First-principles data

formula	symmetry	case	method	result
SnPtS2Se2	C2/m	two-dimensional (2D) nanosheet, 1 layer	PBE+D3(BJ)	mean distance to the nearest neighbour 2.473 Å; height between the outermost atoms 2.904 Å; lattice constant a 3.686 Å; lattice constant b 6.371 Å
SrCu2Sb2(110) slab	P4/nmm	4.5 Å film	r2SCAN meta-GGA	mean distance to the nearest neighbour 2.667 Å; distance between the film's outermost nuclei 2.955 Å; shortest distance between two atoms 2.548 Å